Calculated properties

Formula & Symmetry & System & Method & 50% thermal conductivity accumulation frequency [cm-1] & 90% thermal conductivity accumulation frequency [cm-1] \\
\hline
C6Ca3FeMg2O18 & #2 & at a temperature of 600 K & r²SCAN+U & 74 & 198 \\